Relaxed structures from a DFT study of these cases:
- atomic H on the stepped Rh(211) surface; 1.4 H atoms/nm²
- subsurface interstitial H under the stepped Rh(211) surface; 1.4 H atoms/nm²
- inward diffusion of H at the stepped Rh(211) surface; 1.4 H atoms/nm²
- outward diffusion of H at the stepped Rh(211) surface; 1.4 H atoms/nm²
- the transition state for diffusion of H into the stepped Rh(211) surface; 1.4 H atoms/nm²

They can include metastable forms, forms that only their symmetry keeps from distorting, and reference structures, such as a clean host or a free molecule. Many lattices were held, and may come from another functional. Learned potentials proposed many of the starting structures, and made any amorphous part.

A slab (1 H and 56 Rh atoms), relaxed in rev-vdW-DF2 with the first 16 atoms held:
57
Lattice="8.5123 0 0 -1.7025 8.3403 0 0 0 23.6" pbc="T T F"
Rh 4.256 1.738 5.5
Rh 5.959 3.823 5.5
Rh -0.851 5.908 5.5
Rh 0.851 7.993 5.5
Rh 6.81 1.39 6.277
Rh 0 3.475 6.277
Rh 1.702 5.56 6.277
Rh 3.405 7.645 6.277
Rh 0.851 1.042 7.054
Rh 2.554 3.128 7.054
Rh 4.256 5.213 7.054
Rh 5.959 7.298 7.054
Rh 3.405 0.695 7.831
Rh 5.107 2.78 7.831
Rh 6.81 4.865 7.831
Rh 0 6.95 7.831
Rh 5.976 0.333 8.579
Rh 7.678 2.418 8.579
Rh 0.869 4.503 8.579
Rh 2.571 6.588 8.577
Rh 1.712 2.077 9.373
Rh 3.415 4.162 9.378
Rh 5.117 6.247 9.378
Rh -1.692 8.333 9.373
Rh 4.265 1.732 10.142
Rh 5.967 3.816 10.143
Rh -0.844 5.9 10.142
Rh 0.859 7.986 10.14
Rh 6.814 1.386 10.906
Rh 0.005 3.472 10.906
Rh 1.707 5.557 10.905
Rh 3.409 7.641 10.905
Rh 0.855 1.04 11.691
Rh 2.555 3.129 11.695
Rh 4.254 5.214 11.702
Rh 5.958 7.296 11.695
Rh 3.397 0.704 12.446
Rh -0.01 6.956 12.446
Rh 5.1 2.791 12.455
Rh 6.798 4.87 12.455
Rh 5.971 0.335 13.216
Rh 7.679 2.418 13.212
Rh 0.866 4.508 13.216
Rh 2.559 6.598 13.217
Rh 1.713 2.073 14.058
Rh 3.392 4.147 14.079
Rh 5.127 6.272 14.079
Rh -1.689 8.333 14.058
Rh 4.256 1.721 14.738
Rh -0.835 5.911 14.738
Rh 0.844 7.999 14.732
Rh 5.987 3.799 14.771
H 4.596 4.935 15.244
Rh 6.781 1.402 15.45
Rh -0.018 3.501 15.45
Rh 1.655 5.603 15.458
Rh 3.354 7.683 15.458

A slab (1 H and 56 Rh atoms), relaxed in rev-vdW-DF2 with the first 16 atoms held:
57
Lattice="8.5123 0 0 -1.7025 8.3403 0 0 0 23.6" pbc="T T F"
Rh 4.256 1.738 5.5
Rh 5.959 3.823 5.5
Rh -0.851 5.908 5.5
Rh 0.851 7.993 5.5
Rh 6.81 1.39 6.277
Rh 0 3.475 6.277
Rh 1.702 5.56 6.277
Rh 3.405 7.645 6.277
Rh 0.851 1.042 7.054
Rh 2.554 3.128 7.054
Rh 4.256 5.213 7.054
Rh 5.959 7.298 7.054
Rh 3.405 0.695 7.831
Rh 5.107 2.78 7.831
Rh 6.81 4.865 7.831
Rh 0 6.95 7.831
Rh 5.977 0.333 8.581
Rh 7.678 2.416 8.578
Rh 0.868 4.504 8.579
Rh 2.574 6.59 8.578
Rh 1.715 2.075 9.378
Rh 3.417 4.16 9.378
Rh 5.116 6.247 9.378
Rh -1.692 8.334 9.378
Rh 4.265 1.73 10.142
Rh 5.967 3.815 10.14
Rh -0.845 5.903 10.14
Rh 0.861 7.986 10.14
Rh 6.812 1.387 10.91
Rh 0.006 3.476 10.892
Rh 1.702 5.554 10.892
Rh 3.408 7.644 10.91
Rh 0.85 1.044 11.699
Rh 2.552 3.129 11.697
Rh 4.254 5.214 11.699
Rh 5.958 7.298 11.696
Rh 6.802 4.871 12.448
Rh -0.007 6.957 12.448
Rh 3.396 0.702 12.452
Rh 5.098 2.788 12.452
Rh 5.974 0.335 13.226
Rh 7.678 2.422 13.214
Rh 0.866 4.506 13.218
Rh 2.567 6.588 13.214
Rh 1.714 2.076 14.063
Rh 3.416 4.16 14.063
Rh 5.119 6.245 14.053
Rh -1.69 8.331 14.054
Rh 4.252 1.741 14.738
Rh 5.959 3.825 14.734
Rh -0.847 5.904 14.733
Rh 0.849 7.991 14.734
Rh -0.035 3.503 15.448
Rh 1.668 5.589 15.449
Rh 6.776 1.42 15.473
Rh 3.369 7.673 15.473
H 6.259 0.102 16.526

A slab (1 H and 56 Rh atoms), relaxed in rev-vdW-DF2 with the first 16 atoms held:
57
Lattice="8.5123 0 0 -1.7025 8.3403 0 0 0 23.6" pbc="T T F"
Rh 4.256 1.738 5.5
Rh 5.959 3.823 5.5
Rh -0.851 5.908 5.5
Rh 0.851 7.993 5.5
Rh 6.81 1.39 6.277
Rh 0 3.475 6.277
Rh 1.702 5.56 6.277
Rh 3.405 7.645 6.277
Rh 0.851 1.042 7.054
Rh 2.554 3.128 7.054
Rh 4.256 5.213 7.054
Rh 5.959 7.298 7.054
Rh 3.405 0.695 7.831
Rh 5.107 2.78 7.831
Rh 6.81 4.865 7.831
Rh 0 6.95 7.831
Rh 5.977 0.333 8.579
Rh 7.679 2.418 8.579
Rh 0.869 4.503 8.579
Rh 2.572 6.588 8.579
Rh 1.713 2.076 9.377
Rh 3.415 4.16 9.376
Rh 5.119 6.246 9.375
Rh -1.691 8.332 9.376
Rh 4.264 1.73 10.143
Rh 5.967 3.815 10.142
Rh -0.842 5.901 10.142
Rh 0.86 7.987 10.143
Rh 6.814 1.386 10.904
Rh 0.005 3.471 10.902
Rh 1.707 5.556 10.904
Rh 3.409 7.642 10.904
Rh 0.85 1.044 11.698
Rh 2.552 3.128 11.698
Rh 4.26 5.212 11.692
Rh 5.96 7.295 11.692
Rh 3.387 0.709 12.447
Rh 5.099 2.788 12.45
Rh 6.805 4.869 12.446
Rh -0.009 6.957 12.45
Rh 5.994 0.337 13.211
Rh 7.674 2.423 13.218
Rh 0.863 4.507 13.218
Rh 2.57 6.57 13.211
Rh 1.708 2.081 14.071
Rh 3.414 4.168 14.057
Rh 5.134 6.233 14.052
Rh -1.699 8.332 14.057
H 4.224 0.027 14.354
Rh 5.968 3.821 14.739
Rh -0.847 5.899 14.739
Rh 4.262 1.805 14.778
Rh 0.786 7.973 14.777
Rh 6.797 1.425 15.465
Rh -0.029 3.499 15.455
Rh 1.666 5.566 15.465
Rh 3.483 7.581 15.524

A slab (1 H and 56 Rh atoms), relaxed in rev-vdW-DF2 with the first 16 atoms held:
57
Lattice="8.5123 0 0 -1.7025 8.3403 0 0 0 23.6" pbc="T T F"
Rh 4.256 1.738 5.5
Rh 5.959 3.823 5.5
Rh -0.851 5.908 5.5
Rh 0.851 7.993 5.5
Rh 6.81 1.39 6.277
Rh 0 3.475 6.277
Rh 1.702 5.56 6.277
Rh 3.405 7.645 6.277
Rh 0.851 1.042 7.054
Rh 2.554 3.128 7.054
Rh 4.256 5.213 7.054
Rh 5.959 7.298 7.054
Rh 3.405 0.695 7.831
Rh 5.107 2.78 7.831
Rh 6.81 4.865 7.831
Rh 0 6.95 7.831
Rh 5.975 0.333 8.582
Rh 7.678 2.419 8.583
Rh 0.869 4.505 8.582
Rh 2.572 6.588 8.581
Rh 1.716 2.084 9.368
Rh 3.415 4.164 9.383
Rh 5.116 6.247 9.383
Rh -1.698 8.327 9.368
Rh 4.264 1.731 10.143
Rh 5.967 3.816 10.143
Rh -0.843 5.902 10.143
Rh 0.865 7.981 10.137
Rh 6.81 1.385 10.909
Rh 0.005 3.476 10.91
Rh 1.705 5.557 10.915
Rh 3.408 7.643 10.915
Rh 0.864 1.031 11.629
Rh 2.553 3.126 11.707
Rh 4.255 5.213 11.699
Rh 5.96 7.298 11.707
Rh 3.394 0.699 12.46
Rh 5.094 2.786 12.451
Rh 6.801 4.877 12.451
Rh -0.006 6.96 12.46
Rh 5.973 0.331 13.226
Rh 7.633 2.456 13.227
Rh 0.87 4.508 13.226
Rh 2.565 6.594 13.228
H 0.527 1.314 13.357
Rh 3.43 4.175 14.065
Rh 5.108 6.23 14.065
Rh 1.791 2.143 14.22
Rh 6.772 8.244 14.215
Rh 4.283 1.728 14.753
Rh 5.958 3.823 14.754
Rh -0.837 5.884 14.753
Rh 0.859 7.987 14.759
Rh 6.767 1.421 15.485
Rh -0.04 3.511 15.486
Rh 1.675 5.583 15.466
Rh 3.377 7.667 15.466

A slab (1 H and 56 Rh atoms), relaxed in rev-vdW-DF2 with the first 16 atoms held:
57
Lattice="8.5123 0 0 -1.7025 8.3403 0 0 0 23.6" pbc="T T F"
Rh 4.256 1.738 5.5
Rh 5.959 3.823 5.5
Rh -0.851 5.908 5.5
Rh 0.851 7.993 5.5
Rh 6.81 1.39 6.277
Rh 0 3.475 6.277
Rh 1.702 5.56 6.277
Rh 3.405 7.645 6.277
Rh 0.851 1.042 7.054
Rh 2.554 3.128 7.054
Rh 4.256 5.213 7.054
Rh 5.959 7.298 7.054
Rh 3.405 0.695 7.831
Rh 5.107 2.78 7.831
Rh 6.81 4.865 7.831
Rh 0 6.95 7.831
Rh 5.976 0.333 8.581
Rh 7.678 2.419 8.577
Rh 0.868 4.504 8.577
Rh 2.571 6.589 8.581
Rh 1.712 2.078 9.381
Rh 3.409 4.157 9.365
Rh 5.116 6.248 9.371
Rh -1.688 8.339 9.365
Rh 4.264 1.731 10.144
Rh 5.967 3.815 10.138
Rh -0.842 5.901 10.138
Rh 0.859 7.986 10.144
Rh 6.812 1.392 10.91
Rh 0.006 3.47 10.909
Rh 1.701 5.558 10.91
Rh 3.407 7.644 10.913
Rh 0.855 1.044 11.703
Rh 2.553 3.124 11.703
Rh 4.22 5.186 11.67
Rh 5.978 7.339 11.67
Rh 3.399 0.7 12.454
Rh 5.101 2.783 12.458
Rh 6.829 4.849 12.452
Rh -0.004 6.955 12.458
H 5.407 6.011 12.774
Rh 5.971 0.331 13.232
Rh 7.677 2.415 13.229
Rh 0.871 4.506 13.229
Rh 2.572 6.594 13.233
Rh 1.713 2.076 14.073
Rh 3.42 4.158 14.076
Rh -1.687 8.328 14.076
Rh 5.102 6.259 14.425
Rh 4.251 1.741 14.745
Rh 0.847 7.997 14.745
Rh 5.959 3.806 14.76
Rh -0.835 5.911 14.76
Rh 6.774 1.42 15.463
Rh -0.024 3.494 15.462
Rh 1.666 5.589 15.463
Rh 3.325 7.71 15.495

A slab (1 H and 56 Rh atoms), relaxed in rev-vdW-DF2 with the first 16 atoms held:
57
Lattice="8.5123 0 0 -1.7025 8.3403 0 0 0 23.6" pbc="T T F"
Rh 4.256 1.738 5.5
Rh 5.959 3.823 5.5
Rh -0.851 5.908 5.5
Rh 0.851 7.993 5.5
Rh 6.81 1.39 6.277
Rh 0 3.475 6.277
Rh 1.702 5.56 6.277
Rh 3.405 7.645 6.277
Rh 0.851 1.042 7.054
Rh 2.554 3.128 7.054
Rh 4.256 5.213 7.054
Rh 5.959 7.298 7.054
Rh 3.405 0.695 7.831
Rh 5.107 2.78 7.831
Rh 6.81 4.865 7.831
Rh 0 6.95 7.831
Rh 5.98 0.33 8.571
Rh 7.68 2.42 8.579
Rh 0.87 4.502 8.579
Rh 2.57 6.587 8.579
Rh 1.71 2.077 9.381
Rh 3.414 4.165 9.381
Rh 5.121 6.246 9.379
Rh -1.691 8.329 9.379
Rh 4.248 1.745 10.118
Rh 5.971 3.825 10.14
Rh -0.84 5.899 10.145
Rh 0.852 7.98 10.14
Rh 6.849 1.394 10.899
Rh 0.005 3.474 10.912
Rh 1.705 5.555 10.912
Rh 3.409 7.606 10.899
Rh 0.852 1.041 11.706
H 5.12 1.031 11.687
Rh 2.548 3.133 11.706
Rh 4.258 5.212 11.706
Rh 5.97 7.288 11.706
Rh 3.367 0.695 12.48
Rh 5.099 2.817 12.48
Rh 6.806 4.87 12.459
Rh -0.006 6.953 12.459
Rh 7.686 2.423 13.238
Rh 0.867 4.504 13.229
Rh 2.568 6.58 13.238
Rh 5.995 0.317 13.265
Rh 1.717 2.075 14.075
Rh 3.418 4.158 14.075
Rh 5.126 6.238 14.075
Rh -1.682 8.326 14.075
Rh 4.261 1.734 14.771
Rh 5.968 3.821 14.757
Rh -0.844 5.901 14.751
Rh 0.855 7.984 14.757
Rh 6.786 1.419 15.473
Rh -0.027 3.502 15.47
Rh 1.671 5.581 15.47
Rh 3.372 7.663 15.473

A slab (1 H and 56 Rh atoms), relaxed in rev-vdW-DF2 with the first 16 atoms held:
57
Lattice="8.5123 0 0 -1.7025 8.3403 0 0 0 23.6" pbc="T T F"
Rh 4.256 1.738 5.5
Rh 5.959 3.823 5.5
Rh -0.851 5.908 5.5
Rh 0.851 7.993 5.5
Rh 6.81 1.39 6.277
Rh 0 3.475 6.277
Rh 1.702 5.56 6.277
Rh 3.405 7.645 6.277
Rh 0.851 1.042 7.054
Rh 2.554 3.128 7.054
Rh 4.256 5.213 7.054
Rh 5.959 7.298 7.054
Rh 3.405 0.695 7.831
Rh 5.107 2.78 7.831
Rh 6.81 4.865 7.831
Rh 0 6.95 7.831
Rh 5.978 0.329 8.581
Rh 7.68 2.416 8.585
Rh 0.871 4.502 8.585
Rh 2.576 6.587 8.581
Rh 1.71 2.079 9.385
Rh 3.41 4.174 9.384
Rh 5.131 6.236 9.377
Rh 6.808 8.334 9.384
Rh 4.29 1.805 10.116
Rh 0.792 7.946 10.116
Rh 5.981 3.818 10.152
Rh -0.843 5.887 10.152
H 3.844 0.335 10.949
Rh 6.822 1.386 10.926
Rh 0.009 3.468 10.923
Rh 1.709 5.549 10.926
Rh 3.486 7.579 10.924
Rh 0.851 1.044 11.718
Rh 2.552 3.128 11.718
Rh 4.266 5.195 11.72
Rh 5.978 7.292 11.72
Rh 5.11 2.783 12.475
Rh 6.808 4.867 12.468
Rh -0.002 6.947 12.475
Rh 3.366 0.727 12.58
Rh 7.677 2.421 13.243
Rh 0.866 4.505 13.243
Rh 5.983 0.332 13.251
Rh 2.574 6.583 13.251
Rh 1.702 2.086 14.103
Rh 3.424 4.158 14.087
Rh 5.125 6.241 14.088
Rh -1.686 8.324 14.087
Rh 4.276 1.746 14.793
Rh 5.968 3.821 14.766
Rh -0.848 5.899 14.766
Rh 0.847 7.972 14.793
Rh 6.791 1.414 15.481
Rh -0.028 3.498 15.486
Rh 1.674 5.574 15.481
Rh 3.379 7.666 15.481

A slab (1 H and 56 Rh atoms), relaxed in rev-vdW-DF2 with the first 16 atoms held:
57
Lattice="8.5123 0 0 -1.7025 8.3403 0 0 0 23.6" pbc="T T F"
Rh 4.256 1.738 5.5
Rh 5.959 3.823 5.5
Rh -0.851 5.908 5.5
Rh 0.851 7.993 5.5
Rh 6.81 1.39 6.277
Rh 0 3.475 6.277
Rh 1.702 5.56 6.277
Rh 3.405 7.645 6.277
Rh 0.851 1.042 7.054
Rh 2.554 3.128 7.054
Rh 4.256 5.213 7.054
Rh 5.959 7.298 7.054
Rh 3.405 0.695 7.831
Rh 5.107 2.78 7.831
Rh 6.81 4.865 7.831
Rh 0 6.95 7.831
Rh 5.975 0.341 8.582
Rh 7.679 2.418 8.586
Rh 0.869 4.503 8.586
Rh 2.564 6.588 8.582
Rh 5.138 6.23 9.304
Rh 1.711 2.078 9.385
Rh 3.41 4.159 9.387
Rh -1.69 8.338 9.387
Rh 4.262 1.743 10.146
Rh 0.847 7.986 10.146
Rh 5.972 3.811 10.152
Rh -0.837 5.897 10.152
Rh 6.82 1.39 10.923
Rh 0.004 3.472 10.923
Rh 1.705 5.55 10.923
Rh 3.345 7.694 10.919
H 4.699 6.591 10.957
Rh 0.862 1.051 11.717
Rh 2.548 3.116 11.717
Rh 4.232 5.132 11.775
Rh 6.034 7.338 11.776
Rh 3.391 0.706 12.478
Rh 5.109 2.767 12.472
Rh 6.81 4.866 12.469
Rh 0.013 6.952 12.472
Rh 7.68 2.419 13.242
Rh 0.869 4.502 13.242
Rh 5.972 0.336 13.252
Rh 2.568 6.592 13.251
Rh 1.716 2.075 14.095
Rh 3.415 4.147 14.116
Rh 5.125 6.241 14.114
Rh -1.678 8.335 14.116
Rh 4.263 1.728 14.769
Rh 5.967 3.815 14.759
Rh -0.842 5.901 14.758
Rh 0.862 7.988 14.769
Rh 6.785 1.416 15.482
Rh -0.029 3.499 15.482
Rh 1.672 5.579 15.482
Rh 3.378 7.667 15.486

A slab (1 H and 56 Rh atoms), relaxed in rev-vdW-DF2 with the first 16 atoms held:
57
Lattice="8.5123 0 0 -1.7025 8.3403 0 0 0 23.6" pbc="T T F"
Rh 4.256 1.738 5.5
Rh 5.959 3.823 5.5
Rh -0.851 5.908 5.5
Rh 0.851 7.993 5.5
Rh 6.81 1.39 6.277
Rh 0 3.475 6.277
Rh 1.702 5.56 6.277
Rh 3.405 7.645 6.277
Rh 0.851 1.042 7.054
Rh 2.554 3.128 7.054
Rh 4.256 5.213 7.054
Rh 5.959 7.298 7.054
Rh 3.405 0.695 7.831
Rh 5.107 2.78 7.831
Rh 6.81 4.865 7.831
Rh 0 6.95 7.831
Rh 5.976 0.333 8.578
Rh 7.679 2.418 8.578
Rh 0.87 4.502 8.579
Rh 2.572 6.588 8.578
Rh 1.713 2.077 9.378
Rh 3.415 4.161 9.378
Rh 5.117 6.246 9.376
Rh -1.692 8.333 9.376
Rh 4.265 1.731 10.14
Rh 5.966 3.815 10.139
Rh -0.841 5.899 10.137
Rh 0.86 7.987 10.139
Rh 6.812 1.388 10.906
Rh 0.005 3.471 10.908
Rh 1.707 5.556 10.908
Rh 3.407 7.643 10.906
Rh 0.855 1.047 11.695
Rh 2.555 3.127 11.698
Rh 4.253 5.208 11.695
Rh 5.948 7.306 11.677
Rh 6.806 4.85 12.444
Rh 0.014 6.957 12.444
Rh 3.396 0.702 12.451
Rh 5.099 2.787 12.451
Rh 5.964 0.343 13.223
Rh 7.675 2.418 13.221
Rh 0.873 4.5 13.225
Rh 2.571 6.592 13.221
H 6.71 6.684 13.463
Rh 0.026 0.047 14.11
Rh 1.723 2.077 14.062
Rh 3.417 4.152 14.062
Rh 5.067 6.22 14.11
Rh 4.253 1.741 14.742
Rh 5.961 3.808 14.75
Rh 0.866 7.993 14.75
Rh -0.805 5.87 14.804
Rh 6.761 1.422 15.465
Rh -0.021 3.476 15.461
Rh 1.697 5.581 15.461
Rh 3.363 7.687 15.465

A slab (1 H and 56 Rh atoms), relaxed in rev-vdW-DF2 with the first 16 atoms held:
57
Lattice="8.5123 0 0 -1.7025 8.3403 0 0 0 23.6" pbc="T T F"
Rh 4.256 1.738 5.5
Rh 5.959 3.823 5.5
Rh -0.851 5.908 5.5
Rh 0.851 7.993 5.5
Rh 6.81 1.39 6.277
Rh 0 3.475 6.277
Rh 1.702 5.56 6.277
Rh 3.405 7.645 6.277
Rh 0.851 1.042 7.054
Rh 2.554 3.128 7.054
Rh 4.256 5.213 7.054
Rh 5.959 7.298 7.054
Rh 3.405 0.695 7.831
Rh 5.107 2.78 7.831
Rh 6.81 4.865 7.831
Rh 0 6.95 7.831
Rh 5.981 0.341 8.579
Rh 7.681 2.416 8.584
Rh 0.862 4.497 8.578
Rh 2.554 6.604 8.555
Rh 1.711 2.073 9.384
Rh 3.415 4.128 9.371
Rh 5.151 6.254 9.373
Rh -1.689 8.334 9.384
Rh 4.267 1.728 10.148
Rh 5.978 3.808 10.149
Rh -0.84 5.899 10.148
Rh 0.855 7.991 10.147
H 3.407 5.889 10.169
Rh 6.82 1.385 10.918
Rh 0.007 3.465 10.918
Rh 1.674 5.547 10.932
Rh 3.414 7.675 10.931
Rh 0.854 1.04 11.711
Rh 2.553 3.113 11.718
Rh 4.277 5.196 11.75
Rh 5.972 7.301 11.718
Rh 3.398 0.699 12.464
Rh 5.104 2.78 12.462
Rh 6.81 4.869 12.461
Rh -0.005 6.957 12.464
Rh 5.98 0.335 13.236
Rh 7.68 2.417 13.235
Rh 0.868 4.499 13.237
Rh 2.568 6.592 13.247
Rh 1.718 2.071 14.081
Rh 3.42 4.153 14.086
Rh 5.127 6.243 14.085
Rh -1.686 8.328 14.08
Rh 5.967 3.816 14.749
Rh 4.263 1.731 14.753
Rh -0.843 5.902 14.752
Rh 0.856 7.989 14.753
Rh 6.779 1.417 15.47
Rh -0.032 3.5 15.47
Rh 1.669 5.584 15.471
Rh 3.376 7.671 15.471
